We ran PBEsol+DMFT on V2MoTe6 in C2/m (-0.75% uniaxial strain along [100]) and found that its largest lasting moment of a d shell in the paramagnet is 0.297 μB, its largest instantaneous moment of a d shell is 1.931 μB and its mass enhancement of the quasiparticles is 1.238.
We ran rVV10 on C2H6N4Se2 in P21/c, monoclinic (under an applied pressure of 4.5 GPa) and found that its volume is 9.8 Å³/atom.
When PdCo4Fe3 in Pm, monoclinic is calculated with DFT (r2SCAN), the density of states within about 0.2 eV of the Fermi level is 0.697 states/eV per atom, the spin polarisation near the Fermi level is -62.40 % and the largest spin moment on one atom is 2.909 μB.
When La4PdO8 in Cmmm is calculated with evGW0@r2SCAN, the calculated band gap is 3.42 eV.
We ran DFT-PBEsol on an ultrathin sheet of LaI3 and found that its electron affinity is 3.84 eV.
When Cu2Mn2N in P4/mmm, tetragonal is calculated with DFT-PBEsol, the volume is 11.2 Å³/atom.
When AlPt2Ti in Fm-3m, cubic is calculated with LDA (VWN), the density of states within about 0.2 eV of the Fermi level is 0.855 states/eV per atom and the mean Fermi velocity is 3.887 10⁵ m/s.
When Cd2SnSSe2 in P-3m1 is calculated with r2SCAN+rVV10, the reflectance at 589 nm is 50.99 %, the refractive index at 589 nm is 2.961, the extinction coefficient at 589 nm is 2.912, the refractive index at 193 nm is 0.977 and the extinction coefficient at 193 nm is 1.784.
We ran DFT-PBEsol on AgCuPO3 in Pc, monoclinic and found that its elastic Debye temperature is 269.3 K.
When ZnGeSe in P3m1, trigonal is calculated with DFT-PBEsol (remark: without LO-TO splitting), the highest zone-center phonon is 182 cm-1.
When AlGa5Co6 in Cmmm, orthorhombic is calculated with hybrid DFT (HSE06) (remark: doubtful: it includes the strain energy of another functional's geometry), the formation energy is -0.13 eV/atom.
We ran PET-OMAD-S (machine-learned potential) on Ag2YSi2 in I4/mmm, tetragonal and found that its elastic constant C44 is 53.10 GPa, its Poisson's ratio (Hill average) is 0.302, its longitudinal speed of sound in a polycrystal is 5.023 km/s, its transverse speed of sound in a polycrystal is 2.673 km/s and its elastic Debye temperature is 340.3 K.